compound  system  functional  remark  oxygen-17 quadrupolar coupling C_Q [MHz]
low-density a-InGaZnO4 model with ρ = 5.24 g·cm⁻³  O atom (bonded to 1 In and 2 Ga; 3.56 Å from the defect) at an O vacancy holding one H (charge -1; as H on metal; the missing O was bonded to 2 Ga and 1 Zn; nearest metals Ga at 1.8 Å, Zn at 2.0 Å, Ga at 2.8 Å, Zn at 3.1 Å and Zn at 3.6 Å)  HSE06 on r2SCAN geometries  such values missed their lab check; a learned potential made the glass; it may ionize in a larger cell; metals trap two of the electrons, and in HSE06 such forms are almost never as stable as charge +1  5.94
amorphous mixed oxide of indium, gallium and zinc in the atomic proportions 3:1:2  O atom (bonded to 1 In and 3 Zn; 3.10 Å from the defect) at an O vacancy (charge 0; the missing O was bonded to 1 In, 1 Ga and 2 Zn; nearest metals Ga at 1.7 Å, In at 1.9 Å, Zn at 2.4 Å, Zn at 2.9 Å and Zn at 2.9 Å)  HSE06 on r2SCAN geometries  such values missed their lab check; a learned potential made the glass; includes a lasting rearrangement of the glass  -2.07